compound & symmetry & system & theory & remark & result \\
\hline
Sr2Al2TiGeO6(BO3)2 & #147 & temperature: 300 & HSE06 & - & κ_L along the highest-κ_L direction (BTE, HSE06, 300 K) 6.94 W m-1 K-1; average lattice thermal conductivity without isotope scattering at room temperature from the Boltzmann transport equation using HSE06 5.29 W m-1 K-1; relative contribution of four-phonon processes to the scattering of heat-carrying modes at room temperature, from the Boltzmann transport equation with HSE06 10.0 %; phonon mean free path at 50% cumulative lattice thermal conductivity at room temperature (BTE, HSE06) 14.6 nm; a-axis lattice thermal conductivity at room temperature (BTE, HSE06) 6.94 W m-1 K-1; HSE06 phonon thermal conductivity in the b direction at room temperature from Boltzmann transport theory 6.94 W m-1 K-1 \\
Cs2CuP & Cmcm & temperature: 300 & HSE06 & - & κ_L along the highest-κ_L direction (BTE, HSE06, 300 K) 0.66 W m-1 K-1; average lattice thermal conductivity without isotope scattering at room temperature from the Boltzmann transport equation using HSE06 0.53 W m-1 K-1; relative contribution of four-phonon processes to the scattering of heat-carrying modes at room temperature, from the Boltzmann transport equation with HSE06 16.0 %; phonon mean free path at 50% cumulative lattice thermal conductivity at room temperature (BTE, HSE06) 3.9 nm; a-axis lattice thermal conductivity at room temperature (BTE, HSE06) 0.47 W m-1 K-1; HSE06 phonon thermal conductivity in the b direction at room temperature from Boltzmann transport theory 0.46 W m-1 K-1 \\
AgNiCoO4 & #33 & temperature: 300 & HSE06 & - & κ_L along the highest-κ_L direction (BTE, HSE06, 300 K) 52.18 W m-1 K-1; average lattice thermal conductivity without isotope scattering at room temperature from the Boltzmann transport equation using HSE06 38.98 W m-1 K-1; relative contribution of four-phonon processes to the scattering of heat-carrying modes at room temperature, from the Boltzmann transport equation with HSE06 8.9 %; phonon mean free path at 50% cumulative lattice thermal conductivity at room temperature (BTE, HSE06) 44.3 nm; a-axis lattice thermal conductivity at room temperature (BTE, HSE06) 52.18 W m-1 K-1; HSE06 phonon thermal conductivity in the b direction at room temperature from Boltzmann transport theory 49.38 W m-1 K-1 \\
Ni2(SeO3)ClF & P212121 & temperature: 300 & HSE06 & without scattering by spins & κ_L along the highest-κ_L direction (BTE, HSE06, 300 K) 1.62 W m-1 K-1; average lattice thermal conductivity without isotope scattering at room temperature from the Boltzmann transport equation using HSE06 1.41 W m-1 K-1; a-axis lattice thermal conductivity at room temperature (BTE, HSE06) 1.57 W m-1 K-1; HSE06 phonon thermal conductivity in the b direction at room temperature from Boltzmann transport theory 1.62 W m-1 K-1; HSE06 lattice thermal conductivity κ_lat in the c direction at room temperature from the phonon Boltzmann equation 1.02 W m-1 K-1 \\